Simulation summary

Within PBE+D3, In4TeSeS2 (No. 156) (remark: doubtful: the gap is so narrow that the bands may be inverted) is found to have a hole effective mass (harmonic mean over directions) of 0.180 mₑ.
GaSc2BN4 (No. 6) (keeping the GaAl2BN4 lattice) was studied in r2SCAN, where its hole effective mass (harmonic mean over directions) equals 1.354 mₑ.
Within PBE, LiAg3O2 (No. 72) is found to have a hole effective mass (harmonic mean over directions) of 0.577 mₑ.
orthorhombic SiS2 (-2.25% strain along the [010] axis, no transverse cell relaxation) was studied in PBE+D3, where its hole effective mass (harmonic mean over directions) equals 1.473 mₑ, its total energy per atom referenced to zero strain equals 0.706 meV per atom and its axial stress under uniaxial loading (tensile positive) equals -0.432 GPa.